Simulation summary

crystal; system; functional; remark; result
gas-phase reaction In(Me-amd) + H2O → In(OH) + HMe-amd; Me-amd: N,N'-dimethylacetamidinato; ωB97M-V//PBE0-D3(BJ); "not checked against measurements; the saddle lies below the separated products; the reactants first form a complex; the barrier from the reactants' complex may be much higher"; "enthalpy of activation at 298 K (one step, relative to separated reactants) -24.0 kJ mol⁻¹; apparent Gibbs free energy barrier of the single step at 298 K and 1 bar, relative to infinitely separated reactants 25 kJ mol⁻¹; apparent Gibbs free energy barrier of the single step at 500 K and 1 bar, relative to infinitely separated reactants 57 kJ mol⁻¹; apparent Gibbs free energy barrier of the single step at 700 K and 1 bar, relative to infinitely separated reactants 90 kJ mol⁻¹"
the gas-phase insertion GeCl4 + SiF2 → GeCl3SiClF2; -; ωB97M-V//ωB97X-D3(BJ); this method missed its lab check on activation energies; enthalpy of the singlet transition state relative to the separated reactants at 298 K 55.8 kJ mol⁻¹
gas-phase oxidative addition Ru(C2H5)Cp(CO) + SiH2Cl2 → Ru(SiH2Cl)(C2H5)CpCl(CO); -; PW6B95-D3(BJ)//ωB97X-D3(BJ); "the same calculation in ωB97M-V missed its lab check on activation energies; part of the path wasn't followed, so the barrier may be higher"; enthalpy of the singlet transition state relative to the separated reactants at 298 K 10.5 kJ mol⁻¹
gas-phase reaction Al(CH3CH(CH2)CH3)2Br → AlH(CH3CH(CH2)CH3)Br + CH3C(CH2)CH3; -; CCSD(T)//PBE0-D3(BJ); the same calculation in ωB97M-V missed its lab check on main-group barriers; activation enthalpy ΔH‡ at 298 K, one step 114.6 kJ mol⁻¹
formation of Mo(CH3O)(OH)Cl3 from MoOCl3 and CH3OH via gas-phase addition; -; PBE0-D3(BJ)//ωB97X-D3(BJ); not checked against measurements; enthalpy of the doublet transition state relative to the separated reactants at 298 K 55.6 kJ mol⁻¹
the gas-phase reaction Sn(nPr)Cl3 → SnHCl3 + propene; -; PBE0-D3(BJ); not checked against measurements; "ΔH‡_298K for a single step 281.4 kJ mol⁻¹; entropy of activation at 298 K and 1 bar (one step) -11 J/(mol K)"
the gas-phase protolysis SiHCl3 + N2H4 → SiCl3NHNH2 + H2; -; CCSD(T)//ωB97X-D3(BJ); the same calculation in ωB97M-V missed its lab check on activation energies; enthalpy of the singlet transition state relative to the separated reactants at 298 K 142.5 kJ mol⁻¹
gas-phase reaction V(NEtMe)4 + NH3 → V(NH2)(NEtMe)3 + HNEtMe; -; ωB97M(2)//PBE0-D3(BJ); "not checked against measurements; the barrier from the reactants' complex may be much higher"; enthalpy of activation at 298 K (one step, relative to separated reactants) 58.6 kJ mol⁻¹
gas-phase ligand exchange Ti(N(CH3)2)4 + SiH2Cl2 → Ti(N(CH3)2)3Cl + SiH2ClN(CH3)2; -; PW6B95-D3(BJ)//ωB97X-D3(BJ); not checked against measurements; enthalpy of the singlet transition state relative to the separated reactants at 298 K -10.8 kJ mol⁻¹
gas-phase reaction InH2(NMe2) → InH3 + MeN=CH2; -; ωB97M(2)//PBE0-D3(BJ); not checked against measurements; ΔH‡_298K for a single step 145.4 kJ mol⁻¹
gas-phase reaction MoH2Cp2 + Si(OH)(NH2)3 → MoH2(OSi(NH2)3)Cp + CpH; "second reactant: a molecular model of a silanol on nitride; surface modeled: silicon nitride"; PBE0-D3(BJ)//ωB97X-D3(BJ); not checked against measurements; enthalpy of the singlet transition state relative to the separated reactants at 298 K 147.8 kJ mol⁻¹
gas-phase abstraction Pt(CH3)2(cod) + H → Pt(CH2)(CH3)(cod) + H2; cod: 1,5-cyclooctadiene; ωB97M-V//ωB97X-D3(BJ); this method missed its lab check on activation energies; enthalpy of the doublet transition state relative to the separated reactants at 298 K 22.3 kJ mol⁻¹